Simulation summary

Q: What does r2SCAN meta-GGA give for Ga8 Pt1 Y2 (P4/mmm)?
A: The D(E) averaged from about 0.4 eV below to about 0.4 eV above E_F is 0.316 states/eV per atom.

Q: What does DFT (PBEsol) give for a neutral O vacancy (next to 5 Mg and 1 Ni) in Mg6CoNiO8 (P4/mmm) (32-atom cell) (remark: doubtful: the moment doesn't fit the electron count, so bands are partly filled on this k-mesh)?
A: The D(E) averaged from about 0.4 eV below to about 0.4 eV above E_F is 0.289 states/eV per atom, the spin polarization near E_F is -72.07 %, the net spin magnetic moment per cell is 5.57 μ_B and the max. atomic spin moment m_s is 2.291 μ_B.

Q: What does r2SCAN meta-GGA give for NbMo3Se6Te2 (P3m1)?
A: The D(E) averaged from about 0.4 eV below to about 0.4 eV above E_F is 0.250 states/eV per atom.

Q: What does DFT-LDA give for a neutral vacant La site (9-fold site) in Ge5 La8 Sb1 (I-4) (simulation box of 28 atoms) (remark: doubtful)?
A: The D(E) averaged from about 0.4 eV below to about 0.4 eV above E_F is 0.648 states/eV per atom.

Q: What does r2SCAN+D3(BJ) give for Cl substituting for S (next to 1 Nb and 2 Ta) in Nb2 S8 Ta1 W1 (Pmm2) (sublattice concentration 1/16)?
A: The D(E) averaged from about 0.4 eV below to about 0.4 eV above E_F is 0.406 states/eV per atom.

Q: What does MS-B86bl give for neutral Ta on the W site (site 2 of 2) in N5 Ta1 Ti2 W2 (P3m1) (simulation box of 40 atoms)?
A: The D(E) averaged from about 0.4 eV below to about 0.4 eV above E_F is 0.400 states/eV per atom.

Q: What does DFT (PBEsol) give for Ti2MoCo (P4/mmm)?
A: The D(E) averaged from about 0.4 eV below to about 0.4 eV above E_F is 0.918 states/eV per atom, the spin polarization near E_F is -1.65 % and the max. atomic spin moment m_s is 0.419 μ_B.

Task: estimate the r2SCAN meta-GGA result for Mo substituting for Fe (4-fold site) in ferroferric oxide (Fd-3m) (sublattice concentration 1/12) (remark: doubtful).
Answer: D(E) averaged from about 0.4 eV below to about 0.4 eV above E_F 0.499 states/eV per atom, spin polarization near E_F -99.99 %, net spin magnetic moment per cell 48 μ_B and max. atomic spin moment m_s 3.860 μ_B

Task: estimate the HSE06+D3(BJ) result for Sc substituting for W (next to 6 Se) in TaWSSe3 (P3m1) (1 in 6).
Answer: D(E) averaged from about 0.4 eV below to about 0.4 eV above E_F 0.364 states/eV per atom

Q: What does r2SCAN+D3(BJ) give for P substituting for Se (site 3 of 4) in Pt5 Se8 Te2 (P-3m1) (sublattice concentration 1/24)?
A: The D(E) averaged from about 0.4 eV below to about 0.4 eV above E_F is 0.261 states/eV per atom.

Task: estimate the MS-PBEl result for neutral Ta on the Rh site (next to 12 Rh) in Rh7 Ta1 (Fm-3m) (simulation box of 32 atoms).
Answer: D(E) averaged from about 0.4 eV below to about 0.4 eV above E_F 0.940 states/eV per atom

Q: What does DFT (PBEsol) give for Pd3Au2SnAs2 (Cm)?
A: The D(E) averaged from about 0.4 eV below to about 0.4 eV above E_F is 0.400 states/eV per atom.

Q: What does DFT (PBEsol) give for Ga3 Pt1 Ru2 (P4/mmm)?
A: The D(E) averaged from about 0.4 eV below to about 0.4 eV above E_F is 0.500 states/eV per atom.

Task: estimate the HSE06 hybrid DFT result for a neutral vacant Ag site (site 1 of 5) in Ag12 Ga1 Zn3 (P4/mmm) (simulation box of 32 atoms).
Answer: D(E) averaged from about 0.4 eV below to about 0.4 eV above E_F 0.241 states/eV per atom

Task: estimate the HSE06 hybrid DFT result for Pd substituting for Ni in MgNiSn2 (Cmmm) (1 in 9).
Answer: D(E) averaged from about 0.4 eV below to about 0.4 eV above E_F 0.278 states/eV per atom

Q: What does r2SCAN meta-GGA give for N1 O1 Ti4 (I41md)?
A: The D(E) averaged from about 0.4 eV below to about 0.4 eV above E_F is 0.525 states/eV per atom.

Task: estimate the DFT (PBEsol) result for Co3 O5 Sr2 (Immm).
Answer: D(E) averaged from about 0.4 eV below to about 0.4 eV above E_F 0.847 states/eV per atom, spin polarization near E_F -69.16 % and max. atomic spin moment m_s 2.215 μ_B

Q: What does vdW-DF-C09 give for Co1 Pt3 Se6 (R-3)?
A: The D(E) averaged from about 0.4 eV below to about 0.4 eV above E_F is 0.539 states/eV per atom.

Q: What does MS0 give for a neutral W vacancy (site 3 of 3) in W3VS7Te (P3m1) (36-atom cell)?
A: The D(E) averaged from about 0.4 eV below to about 0.4 eV above E_F is 0.159 states/eV per atom, the spin polarization near E_F is -30.55 %, the net spin magnetic moment per cell is 3.009 μ_B and the max. atomic spin moment m_s is 0.944 μ_B.

Q: What does vdW-DF-cx give for Mo2VSnS8 (P3m1)?
A: The D(E) averaged from about 0.4 eV below to about 0.4 eV above E_F is 0.206 states/eV per atom, the spin polarization near E_F is -21.21 % and the max. atomic spin moment m_s is 0.776 μ_B.

Q: What does r2SCAN meta-GGA give for As6 Co6 Mn1 Ti2 (R-3)?
A: The D(E) averaged from about 0.4 eV below to about 0.4 eV above E_F is 0.615 states/eV per atom, the spin polarization near E_F is -6.39 %, the max. atomic spin moment m_s is 4.033 μ_B and the excess enthalpy over a mechanical mixture of P-3m1 TiCo2As2 and P-3m1 MnCo2As2 is -6.828 meV/atom.

Q: What does HSEsol give for Ta3AlC2 MAX phase?
A: The D(E) averaged from about 0.4 eV below to about 0.4 eV above E_F is 0.121 states/eV per atom.

Task: estimate the HSE06 hybrid DFT result for a neutral vacant Zn site (next to 1 Pt and 2 Zn) in La3 Pt2 Zn4 (C2/m) (simulation box of 27 atoms).
Answer: D(E) averaged from about 0.4 eV below to about 0.4 eV above E_F 0.604 states/eV per atom

Q: What does r2SCAN+SOC give for Ag substituting for In in LaPtPdIn (R3m) (1 in 8)?
A: The D(E) averaged from about 0.4 eV below to about 0.4 eV above E_F is 0.456 states/eV per atom.